First-principles data

Compound; Theory; Remark; Result
the reaction CCHC(O)CCHC* → CCHC(C)O* + CHC* on Mo(110); harmonic transition-state theory on rev-vdW-DF2; this method missed its lab check on barriers; "log10 k_fwd (s⁻¹) at 200 °C 6.7; log10 k_fwd (s⁻¹) at 300 °C 7.8; log10 k_fwd (s⁻¹) at 400 °C 8.6; log10 of the site-normalized backward rate constant in s⁻¹ at unit coverages, 300 °C 2.4"
H-transfer step from adsorbed CHCHCHCHC to the Ru(10-11) surface, CHCHCHCHC* → CCHCHCHC* + H*; harmonic transition-state theory on optB88-vdW//rev-vdW-DF2; the same calculation in rev-vdW-DF2 missed its lab check on barriers; "log10 k_fwd (s⁻¹) at 200 °C 10.3; log10 k_fwd (s⁻¹) at 300 °C 10.9; log10 k_fwd (s⁻¹) at 400 °C 11.3; log10 of the site-normalized backward rate constant in s⁻¹ at unit coverages, 300 °C 7.4"
CCHCHCHC* + O* → CCHCHCC* + OH* step on the (211) surface of Rh; harmonic transition-state theory on RPBE//rev-vdW-DF2; -; "200 °C forward rate constant per site at unit coverages, log10(k/s⁻¹) -5.1; 300 °C forward rate constant per site at unit coverages, log10(k/s⁻¹) -2.0; 400 °C forward rate constant per site at unit coverages, log10(k/s⁻¹) 0.3; log10 of the site-normalized backward rate constant in s⁻¹ at unit coverages, 300 °C 0.7"
breakdown of CH2C(O)CHCCHC already adsorbed on iridium (111) into CCHCCHCO* and CH2*; harmonic transition-state theory on RPBE//rev-vdW-DF2; -; "log10 k_fwd (s⁻¹) at 200 °C 3.0; log10 k_fwd (s⁻¹) at 300 °C 4.9; log10 k_fwd (s⁻¹) at 400 °C 6.2; log10 of the site-normalized backward rate constant in s⁻¹ at unit coverages, 300 °C 2.8"
SiCl2CH2CHCH2_ad → SiClCH2CHCH2_ad + Cl_ad on RhSi(011) (MnP-type, Si-terminated, axes b < a < c); harmonic transition-state theory on r²SCAN+rVV10//rev-vdW-DF2; "the same calculation in rev-vdW-DF2 missed its lab check on barriers; no saddle, as the path falls straight to the products"; "log10 k_fwd (s⁻¹) at 200 °C 12.3; log10 k_fwd (s⁻¹) at 300 °C 12.4; log10 k_fwd (s⁻¹) at 400 °C 12.5; log10 of the site-normalized backward rate constant in s⁻¹ at unit coverages, 300 °C 8.2"
CHCHCCHCH* + O* → CHCHCCHC* + OH* step on the (111) surface of Ni; harmonic transition-state theory on optB88-vdW//rev-vdW-DF2; the same calculation in rev-vdW-DF2 missed its lab check on barriers; "200 °C forward rate constant per site at unit coverages, log10(k/s⁻¹) -2.1; 300 °C forward rate constant per site at unit coverages, log10(k/s⁻¹) 0.6; 400 °C forward rate constant per site at unit coverages, log10(k/s⁻¹) 2.5; log10 of the site-normalized backward rate constant in s⁻¹ at unit coverages, 300 °C 3.4"
F atom transfer from adsorbed Al(C2H5)F to the Al-terminated Al3Ti(110) surface, leaving Al(C2H5)*; harmonic transition-state theory on optB88-vdW//rev-vdW-DF2; the same calculation in rev-vdW-DF2 missed its lab check on barriers; "log10 k_fwd (s⁻¹) at 200 °C 7.5; log10 k_fwd (s⁻¹) at 300 °C 8.5; log10 k_fwd (s⁻¹) at 400 °C 9.2; log10 of the site-normalized backward rate constant in s⁻¹ at unit coverages, 300 °C 11.9"
the reaction SiHF2* → SiF2* + H* on Ni/Si-terminated NiSi(010) (axes b < a < c); harmonic transition-state theory on r²SCAN+rVV10//rev-vdW-DF2; the same calculation in rev-vdW-DF2 missed its lab check on barriers; "log10 k_fwd (s⁻¹) at 200 °C 11.0; log10 k_fwd (s⁻¹) at 300 °C 11.4; log10 k_fwd (s⁻¹) at 400 °C 11.7; log10 of the site-normalized backward rate constant in s⁻¹ at unit coverages, 300 °C 6.6"